{"compound": "NaGdGe30Te24Se8", "space_group": "R3m", "method": "r2SCAN+rVV10", "density [g/cm³]": 5.89, "energy above competing phases [meV/atom]": 81, "cohesive energy [eV/atom]": 3.40}
{"compound": "tantalum ditelluride (TaTe2)", "space_group": "C2/c", "method": "r2SCAN+D4", "density [g/cm³]": 8.29, "energy above competing phases [meV/atom]": 25, "states at Fermi level [per eV per atom]": 0.29, "experiment": "TaTe2 (monoclinic, C2/m): density 9.16 g/cm³"}
{"compound": "RhAuAl3", "space_group": "P3m1", "method": "r2SCAN", "density [g/cm³]": 7.83, "energy above competing phases [meV/atom]": 14, "cohesive energy [eV/atom]": 4.67, "states at Fermi level [per eV per atom]": 0.18}
{"compound": "Ti2Nb4N3Cl4F2", "space_group": "C2/m", "method": "r2SCAN+D4", "density [g/cm³]": 4.86, "energy above competing phases [meV/atom]": 141, "states at Fermi level [per eV per atom]": 0.31}
{"compound": "titanium monosulfide (TiS)", "space_group": "P4/nmm", "method": "r2SCAN+rVV10", "density [g/cm³]": 4.29, "energy above competing phases [meV/atom]": 182, "cohesive energy [eV/atom]": 5.51, "states at Fermi level [per eV per atom]": 0.77, "experiment": "TiS (P63/mmc): density 4.57 g/cm³ (x-ray)"}
{"compound": "FePtSi", "space_group": "Pnma", "method": "r2SCAN", "density [g/cm³]": 11.24, "cohesive energy [eV/atom]": 5.43, "states at Fermi level [per eV per atom]": 0.314}
{"compound": "BaTiGe3O9", "space_group": "P-6c2", "method": "r2SCAN", "density [g/cm³]": 4.40, "energy above competing phases [meV/atom]": 22, "cohesive energy [eV/atom]": 5.50}
{"compound": "Fe13Si3", "space_group": "Pm-3m", "method": "r2SCAN", "density [g/cm³]": 7.42, "energy above competing phases [meV/atom]": 12, "cohesive energy [eV/atom]": 4.82, "states at Fermi level [per eV per atom]": 0.71}
{"compound": "Zr3Ta6PbSnC7", "space_group": "P-3m1", "method": "r2SCAN", "density [g/cm³]": 11.53, "energy above competing phases [meV/atom]": 51, "cohesive energy [eV/atom]": 7.60, "states at Fermi level [per eV per atom]": 0.31}
{"compound": "strontium pyrotantalate (Sr2Ta2O7)", "space_group": "Cmc2_1", "method": "r2SCAN+rVV10", "density [g/cm³]": 7.10, "energy above competing phases [meV/atom]": -4, "cohesive energy [eV/atom]": 7.06}
{"compound": "Mg2CdB30C6N24", "space_group": "P-3", "method": "r2SCAN", "density [g/cm³]": 2.48, "energy above competing phases [meV/atom]": 88, "cohesive energy [eV/atom]": 6.57}
{"compound": "Co3IrGe6Te2", "space_group": "P1", "method": "r2SCAN", "density [g/cm³]": 8.25, "energy above competing phases [meV/atom]": 120, "cohesive energy [eV/atom]": 4.17, "states at Fermi level [per eV per atom]": 0.12}
{"compound": "Na2TcO4F", "space_group": "I4_1/amd", "method": "r2SCAN", "density [g/cm³]": 2.92, "energy above competing phases [meV/atom]": 42, "cohesive energy [eV/atom]": 4.61}
{"compound": "Hf3CoCu3Si2", "space_group": "P-62m", "method": "r2SCAN+rVV10", "density [g/cm³]": 10.54, "energy above competing phases [meV/atom]": 103, "cohesive energy [eV/atom]": 5.71, "states at Fermi level [per eV per atom]": 0.50}
{"compound": "CaPd6Bi", "space_group": "P-6m2", "method": "r2SCAN", "density [g/cm³]": 10.72, "energy above competing phases [meV/atom]": 42, "cohesive energy [eV/atom]": 4.00, "states at Fermi level [per eV per atom]": 0.48}
{"compound": "YbSbSe3", "space_group": "P2_1/c", "method": "r2SCAN+D4", "density [g/cm³]": 7.21, "states at Fermi level [per eV per atom]": 1.056}
{"compound": "Zn7BeSe8", "space_group": "F-43m", "method": "r2SCAN+rVV10", "density [g/cm³]": 5.24, "energy above competing phases [meV/atom]": 13, "cohesive energy [eV/atom]": 3.15}
{"compound": "MgAl2Si10O24", "space_group": "P1", "method": "r2SCAN", "density [g/cm³]": 1.54, "energy above competing phases [meV/atom]": 87, "cohesive energy [eV/atom]": 6.33}
{"compound": "Rb22Zn5As10O", "space_group": "P-1", "method": "r2SCAN+rVV10", "density [g/cm³]": 3.35, "energy above competing phases [meV/atom]": 25, "cohesive energy [eV/atom]": 2.16}
{"compound": "KHf12B16Bi7", "space_group": "R3m", "method": "r2SCAN+rVV10", "density [g/cm³]": 10.93, "energy above competing phases [meV/atom]": 52, "cohesive energy [eV/atom]": 6.32, "states at Fermi level [per eV per atom]": 0.19}
{"compound": "Fe28Ga5Te8", "space_group": "P4/m", "method": "r2SCAN", "density [g/cm³]": 6.62, "energy above competing phases [meV/atom]": 126, "cohesive energy [eV/atom]": 3.98, "states at Fermi level [per eV per atom]": 0.47}
{"compound": "ThV2O7", "space_group": "Pmmn", "method": "r2SCAN+U", "density [g/cm³]": 4.21, "energy above competing phases [meV/atom]": 40, "experiment": "ThV2O7 (α): density 4.6 g/cm³"}
{"compound": "Mo7S13", "space_group": "Pmn21", "method": "r2SCAN+D4", "density [g/cm³]": 4.93, "energy above competing phases [meV/atom]": 30}
{"compound": "ZrNb2C3", "space_group": "C2/m", "method": "r2SCAN", "density [g/cm³]": 7.35, "energy above competing phases [meV/atom]": 8, "cohesive energy [eV/atom]": 7.67, "states at Fermi level [per eV per atom]": 0.29}